Calculated properties

## single Br atom inserted into amorphous W2N, in one cell, at the most stable site, with nearby atoms W 2.55, W 2.68, W 2.73, N 2.89, W 2.93, W 2.95, W 3.21 Å away, without zero-point energy
PBEsol on rescaled r2SCAN geometries results
remark: not checked against measurements; a site's energy may be too low, if the glass itself settled; a most stable site has a host atom moved to another place, and a lower one may have been missed; a learned potential made the glass
energy of solution per solute atom at the most favorable site with respect to gas-phase Br2: 0.84 eV

## β-gallia, Mg-for-Ga substitution adjacent to a Fe-for-Ga substitution (MgGa–FeGa), charge -1, spin 5/2, on the Ga site with 6 O at a mean 2.00 Å and the Ga site with 6 O at a mean 2.00 Å, about C1 symmetry, nucleus: O with 3 Ga at 1.85 to 2.09 Å and 1 Fe at 2.07 Å, 2.07 Å from the atom with the most spin
hybrid DFT (HSE06) results
a_iso(¹⁷O): -9.87 MHz
electron–nuclear dipolar coupling constant T for ¹⁷O (A∥ = A_iso + 2T): -2.90 MHz
nuclear quadrupole coupling constant of ¹⁷O: -2.83 MHz
quadrupole asymmetry parameter: 0.41
spin density integrated over the atom's Voronoi cell: 0.082 electrons
local s-channel spin population (PAW-sphere projection): 0.006 electrons